Simulation summary

r²SCAN+D4 predicts that alpha-Sm [R-3m] (remark: 4f moments left out) has a Sm spin moment of 0.21 μ_B. Experimentally, Sm (R-3m) has an ordered moment of 0.1 μB (rhombohedral, for Sm).